Calculated properties

Compound	Symmetry	System	Method	Result
BaSe	Pm-3m	(111) surface, ending in half a plane of Se over Ba	r²SCAN+rVV10	surface energy γ 0.7 J m⁻²
MgPdAgGa(100) slab	F-43m	outermost layer half a layer of PdAg, subsurface MgGa	DFT (r2SCAN)	surface energy γ 1.3 J m⁻²
PX-phase lead(II) titanate	-	N substitutional on O, site 8h at 0.03 0.6 0	r²SCAN with HSE06 band edges	number of singly occupied orbitals in the +1 charge state 0.00; number of singly occupied orbitals in the 0 charge state 1; number of singly occupied orbitals in the -1 charge state 0.00
AuSb2F12(100) slab	P-1	outermost layer F, subsurface 2 F, from the bulk band edges	hybrid DFT (HSE06)	electron affinity (EA) 7.3 eV
delafossite CuScO2	R-3m	Zr on Sc's site	hybrid DFT (HSE06)	transition level ε(+/-) measured from the VBM 2.88 eV; transition level ε(+/-) measured down from the CBM 0.72 eV
scheelite-type calcium molybdenum oxide(112) slab	I41/a	outermost layer O, subsurface O, from the bulk band edges	hybrid DFT (HSE06)	ionization potential (IP) 8.5 eV
hafnon (hafnium(IV) silicate)	-	complex of a N substitutional on O and a N substitutional on O	DFT (r2SCAN)	Eb for (N(O)-N(O))^•• from N(O)^• + N(O)^• (positive = bound) 2.88 eV; Eb for (N(O)-N(O))^• from N(O)^× + N(O)^• (positive = bound) 2.22 eV; Eb for (N(O)-N(O))^× from N(O)^× + N(O)^× (positive = bound) 1.07 eV; Eb for (N(O)-N(O))′′ from N(O)′ + N(O)′ (positive = bound) -0.37 eV
CuAl0.5Sc0.5O2	P63/mmc	random alloy	DFT (r2SCAN)	average Al–O nearest-neighbor distance 1.94 Å; average Sc–O nearest-neighbor distance 2.09 Å